A neutral Ga vacancy in In2GaN3 [C2221] (24-atom cell) was studied in r2SCAN+D3(BJ), where its net spin moment of the cell equals 3 μB and its largest spin moment on one atom equals 0.585 μB.

An Au-on-Mo substitution (Au_Mo) in alpha-molybdenum trioxide [Pnma, no. 62] (x_Au = 25%) was studied in LDA, where its net spin moment of the cell equals 1.057 μB and its largest spin moment on one atom equals 0.418 μB.

A neutral P vacancy (site 5 of 7) in In3Ga2Al2P7 [R3m] (42-atom cell) was studied in r2SCAN+D3(BJ)-ATM (remark: doubtful), where its net spin moment of the cell equals 0.333 μB and its largest spin moment on one atom equals 0.043 μB.

An Y-on-Ca substitution (Y_Ca) in cubic rubidium calcium hydride (RbCaH3) [Pm-3m, no. 221] (x_Y = 25%) was studied in r²SCAN (remark: doubtful), where its net spin moment of the cell equals 0.111 μB and its largest spin moment on one atom equals 0.021 μB.

Within r²SCAN, a Re-on-Mg substitution (Re_Mg) in alpha-magnesium sesquicarbide (x_Re = 12.5%) is found to have a net spin moment of the cell of 0.937 μB and a largest spin moment on one atom of 0.338 μB.

A Lu-on-U substitution (Lu_U) in orthorhombic UPt2Si2 [Fmmm, no. 69] (on 1 of 6 sublattice sites) was studied in r²SCAN (remark: doubtful: it relaxed to a cell whose proportions differ from the given one's by over 8%), where its net spin moment of the cell equals 1.977 μB and its largest spin moment on one atom equals 2.389 μB.

Neutral interstitial As (As_i) in monoclinic ordered In0.125Ga0.875P0.875As0.125 [Cm, no. 8] (supercell of 32 atoms) was studied in GGA-PBEsol (remark: doubtful: the moment doesn't fit the electron count, so bands are partly filled on this k-mesh), where its net spin moment of the cell equals 0.634 μB and its largest spin moment on one atom equals 0.071 μB.

Within GGA-PBEsol, a neutral Cr-on-Zn antisite in Zn2CrAl3O8 [R-3m] (28-atom cell) is found to have a net spin moment of the cell of 10 μB and a largest spin moment on one atom of 3.059 μB.